Simulation summary

With r2SCAN, we obtain for PbSiO4 (I41md) (remark: doubtful: the cell and its end members may not have kept one structure) an energy of mixing from PbO2 and SiO2 in the P42/mnm structure of 217.4 meV/atom.